Simulation summary

tetragonal MoMnV2 in #123
functional: rMS-RPBEl
density of electronic states g(E) within roughly 0.4 eV on either side of the Fermi level: 0.591 states/eV per atom